fluorite-type H2Rh, (110) surface by r²SCAN → work function φ 4.95 eV
o'-P2O5 in Pnma by HSE06 → computed direct band gap 7.44 eV
monoclinic As7GaS48Sb24 in Cm by HSE06 → computed bandgap 1.93 eV
LaCuZnP2 in P3m1 by r²SCAN → magnetization M 0.00 μ_B/atom
calcium-ferrite-type CaGa2O4 by r²SCAN → elongation of the equilibrium morphology 1.08, ECS flatness 1.08, largest {hkl} Wulff area fraction 36 %, mean specific surface energy of the Wulff polyhedron 1.34 J m⁻², 5 nm particle formation energy -2.342 eV/atom, equilibrium crystal shape (ECS) sphericity Ψ 0.945
hexagonal AlN3Zr4 in P6_3/mmc, (10-10) surface by r²SCAN → r2SCAN molecular adsorption energy of H2 -0.24 eV
hexagonal AgC3Ti4 in P6_3/mmc, indium dissolved at low concentration by r²SCAN → E_sol(In) -0.99 eV, dissolution energy of indium at saturation -0.18 eV, change in supercell volume due to one In atom 2.8 Å3
orthorhombic NThY2 in Immm by r²SCAN+rVV10 → crystallographic density Dx 7.23 g cm⁻³, energy relative to competing phases 179 meV per atom, atomisation energy per atom 5.80 eV/atom, DOS at the Fermi level 0.97 per eV per atom